Ir2TiIn (space group P4/mmm) by r²SCAN => states at Fermi level with spin-orbit coupling 0.38 per eV per atom
Ba2UVS6 (space group Fm-3m) by r²SCAN => states at Fermi level with spin-orbit coupling 0.32 per eV per atom
tetragonal Fe1 Mg1 Pt6 (space group P4/mmm) by r²SCAN => states at Fermi level with spin-orbit coupling 0.73 per eV per atom, cohesive energy with spin-orbit coupling 5.10 eV/atom
tetragonal Nb2 Ta1 Zn1 (space group P4/mmm) by r²SCAN => states at Fermi level with spin-orbit coupling 0.85 per eV per atom, cohesive energy with spin-orbit coupling 5.46 eV/atom
orthorhombic Ir1 Mn1 Rh1 W1 (space group Pmmm) by r²SCAN => states at Fermi level with spin-orbit coupling 0.83 per eV per atom, cohesive energy with spin-orbit coupling 5.84 eV/atom
tetragonal Pt1 Rh1 Sc2 (space group P4/mmm) by r²SCAN => states at Fermi level with spin-orbit coupling 0.48 per eV per atom, cohesive energy with spin-orbit coupling 5.77 eV/atom
rhombohedral Au1 In1 La1 Pd1 (space group R3m) by r²SCAN => states at Fermi level with spin-orbit coupling 0.61 per eV per atom
Ba6P2I3Br (space group C2/m) by r2SCAN+rVV10 => states at Fermi level with spin-orbit coupling 0.41 per eV per atom
monoclinic C3 P3 Ta4 Ti2 (space group C2/c) by r²SCAN => states at Fermi level with spin-orbit coupling 0.23 per eV per atom, cohesive energy with spin-orbit coupling 7.03 eV/atom
monoclinic C3 Ge3 Nb4 W2 (space group C2/c) by r²SCAN => states at Fermi level with spin-orbit coupling 0.46 per eV per atom
tetragonal Ir2 Ni1 Ti1 (space group P4/mmm) by r²SCAN => states at Fermi level with spin-orbit coupling 0.53 per eV per atom, cohesive energy with spin-orbit coupling 6.18 eV/atom
tetragonal Au1 Ca2 Ge4 Ni3 (space group P-4m2) by r²SCAN => states at Fermi level with spin-orbit coupling 0.47 per eV per atom
tetragonal Au4 Y1 Zr1 (space group P4/mmm) by r²SCAN => states at Fermi level with spin-orbit coupling 0.30 per eV per atom
rhombohedral Ni3 O8 Sb1 Zn2 (space group R-3m) by r2SCAN+U => states at Fermi level with spin-orbit coupling 0.18 per eV per atom
hexagonal Al3 Sb3 Y10 (space group P-62m) by r²SCAN => states at Fermi level with spin-orbit coupling 0.55 per eV per atom
monoclinic Cr1 S2 Sn1 (space group C2/m) by r²SCAN => states at Fermi level with spin-orbit coupling 0.19 per eV per atom
NiPt12Ga3 (space group P4/mmm) by r²SCAN => states at Fermi level with spin-orbit coupling 0.90 per eV per atom
Y3Sb (space group P42/n) by r2SCAN+rVV10 => states at Fermi level with spin-orbit coupling 0.75 per eV per atom
tetragonal Al1 Pt6 Sc1 (space group P4/mmm) by r²SCAN => states at Fermi level with spin-orbit coupling 0.67 per eV per atom, cohesive energy with spin-orbit coupling 5.70 eV/atom
monoclinic Nb2 V2 W3 (space group C2/m) by r²SCAN => states at Fermi level with spin-orbit coupling 0.78 per eV per atom, cohesive energy with spin-orbit coupling 6.40 eV/atom
tetragonal Au3 Ca2 (space group P4/mbm) by r²SCAN => states at Fermi level with spin-orbit coupling 0.35 per eV per atom
tetragonal Bi2 Cu2 O4 Te2 Y1 (space group I4/mmm) by r2SCAN+rVV10 => states at Fermi level with spin-orbit coupling 0.17 per eV per atom
TaMn5Al4 (space group P4/mmm) by r²SCAN => states at Fermi level with spin-orbit coupling 0.39 per eV per atom, cohesive energy with spin-orbit coupling 4.05 eV/atom
hexagonal Al3 Ru1 Sn2 Y3 (space group P-62m) by r²SCAN => states at Fermi level with spin-orbit coupling 0.29 per eV per atom
orthorhombic Ga6 Ir1 Ru5 (space group Immm) by r²SCAN => states at Fermi level with spin-orbit coupling 0.77 per eV per atom
TiMoIr6 (space group P-6m2) by r²SCAN => states at Fermi level with spin-orbit coupling 0.43 per eV per atom
monoclinic As1 Ga1 Sc4 Te2 (space group P2/m) by r²SCAN => states at Fermi level with spin-orbit coupling 0.26 per eV per atom
orthorhombic Au3 P1 (space group Pmmn) by r²SCAN => states at Fermi level with spin-orbit coupling 0.28 per eV per atom
Ac2Au4ZnSi3 (space group P-4m2) by r²SCAN => states at Fermi level with spin-orbit coupling 0.37 per eV per atom
RhSnRuO6 (space group P42nm) by r²SCAN => states at Fermi level with spin-orbit coupling 0.25 per eV per atom
SrPt2SnSb (space group P21/m) by r²SCAN => states at Fermi level with spin-orbit coupling 0.40 per eV per atom
tetragonal Ca4 Pb3 Tl1 (space group P4/mmm) by r²SCAN => states at Fermi level with spin-orbit coupling 0.40 per eV per atom